First-principles data

Task: estimate the DFT (PBEsol) result for HfZrGe2O8 in I-4m2 (+3% biaxial strain in the (100) plane, other dimensions held).
Answer: ΔE vs. the undeformed cell 32.87 meV/atom and mean biaxial stress (tension positive) 13.95 GPa

Task: estimate the DFT (PBEsol) result for CaIr2SiGe in I4mm (+2% biaxial strain in the (100) plane).
Answer: calculated energy band gap 0.00 eV

Task: estimate the GFN1-xTB (tight binding) result for monoclinic zirconium trisulfide in P2_1/m (-2% strain applied along the [100] axis) (remark: doubtful: it relaxed to a cell whose proportions differ from the given one's by over 8%).
Answer: mean atomic volume 18.7 Å3/atom

Q: What does DFT (PBEsol) give for triclinic Li-Mg-Sc-Pt compound Li3MgSc4Pt4 in P-1?
A: The polycrystalline longitudinal sound velocity is 4.213 km s⁻¹, the aggregate shear-wave velocity V_S is 2.073 km s⁻¹ and the elastic-constant Debye temperature T_D is 269.3 K.

Task: estimate the HSE06 hybrid DFT result for KNaNb2O6 in R3m (remark: doubtful: it includes the strain energy of another functional's geometry).
Answer: energy relative to the composition-weighted average of KNbO3 and NaNbO3 in their R3m forms 3.464 meV/atom

Q: What does r2SCAN meta-GGA give for LuO2 in P-1?
A: The density of electronic states g(E) within roughly 0.2 eV on either side of the Fermi level is 0.483 states/eV per atom.

Task: estimate the r2SCAN meta-GGA result for rhombohedral Ba-Ni compound Ba2Ni in R-3m.
Answer: calculated energy band gap 0.00 eV

Task: estimate the r2SCAN meta-GGA result for trigonal TaGe (tantalum germanide) in P3m1 (remark: doubtful: it relaxed to a cell whose proportions differ from the given one's by over 8%).
Answer: density of electronic states g(E) within roughly 0.2 eV on either side of the Fermi level 0.553 states/eV per atom

Q: What does DFT (PBEsol) give for HfZr3In2 in P-3m1?
A: The lattice parameter along the a axis is 4.997 Å, the lattice parameter c is 5.957 Å, the volumetric mass density is 8.788 g/cm^3 and the average distance from each atom to its closest neighbor is 2.916 Å.

Q: What does r2SCAN meta-GGA give for monoclinic YLu3C2F4 in Cm?
A: The lowest Γ-point phonon frequency excluding acoustic modes (imaginary reported as negative) is 96.31 cm⁻¹, the mean electronic dielectric constant ε_∞ is 5.791 and the n_∞ (orientational average) is 2.406.

Task: estimate the optB86b-vdW result for orthorhombic Zr3MoW2Si3 (zirconium molybdenum tungsten silicide) in Amm2.
Answer: density of electronic states g(E) within roughly 0.2 eV on either side of the Fermi level 1.019 states/eV per atom

Q: What does RPA@r²SCAN give for tetragonal Rh-Ni-Al compound RhNiAl2 in P4/mmm (remark: doubtful: it includes the strain energy of another functional's geometry)?
A: The formation energy per atom is -0.84 eV per atom.

Task: estimate the DD-RSH-CAM result for rhombohedral platinum(IV) oxide in R-3m.
Answer: calculated lowest direct bandgap 4.479 eV

Task: estimate the GW (G0W0 from HSE06) result for wolframite-type gallium tantalate (ε_biax = +2.4% in the (001) plane).
Answer: calculated lowest direct bandgap 5.865 eV

Q: What does DFT-LDA give for Y3ScC2Te2 in P3m1 (on the lattice of Y3ScC2Se2)?
A: The calculated energy band gap is 0.00 eV.

Q: What does DFT (PBEsol) give for tetragonal Cu2FeI4 (copper iron iodide) in I-42m?
A: The calculated energy band gap is 0.00 eV.